According to HSE06 hybrid DFT, Cs3SrBiZrTe3 [#14] has a calculated band gap of 1.91 eV.

According to r2SCAN+rVV10, LiBe2GaSe4 [#121] has a volume of 19.6 Å³ per atom.

According to r2SCAN meta-GGA, PtSnSe [#29] (temperature: 300) has a lattice thermal conductivity in its best direction at 300 K by the Boltzmann equation in r2SCAN of 10.97 W/(m K), a mean lattice thermal conductivity with one isotope of each element at 300 K by the Boltzmann equation in r2SCAN of 10.05 W/(m K), a share of the heat-carrying phonons' scattering that is by four-phonon collisions at 300 K by the Boltzmann equation in r2SCAN of 2.7 %, a free path beyond which half of the heat is carried at 300 K by the Boltzmann equation in r2SCAN of 118.4 nm, a lattice thermal conductivity along a at 300 K by the Boltzmann equation in r2SCAN of 9.96 W/(m K) and a lattice thermal conductivity along b at 300 K by the Boltzmann equation in r2SCAN of 8.64 W/(m K).

As measured, ThOTe (PbFCl type, P4/nmm) has a density of 9.72 g/cm³ (X-ray density, X-ray diffraction). According to r2SCAN meta-GGA, ThOTe [P4/nmm] (no spin) has a density of 8.52 g/cm³ and a cohesive energy of 6.57 eV/atom.

At the DFT (PBEsol) level, Ni8Pt [I4/mmm] shows a mean spin polarisation of a current that phonons alone scatter of 79 %, a largest spin polarisation along any direction of a current that phonons alone scatter of 80 %, a size of the mean spin polarisation of a current that phonons alone scatter of 79 % and a phonon-limited resistivity at 300 K along the best direction of 2.51 μΩ cm.

At the r2SCAN meta-GGA level, a (021)-oriented surface of TaV2P [#63] shows a work function of 4.41 eV.

At the DFT (PBEsol) level, KZnGa3P4 [#160] shows a calculated least direct gap of 0.67 eV.

According to r2SCAN+rVV10, ScRhO3 [#161] has a formation energy of -2.41 eV per atom.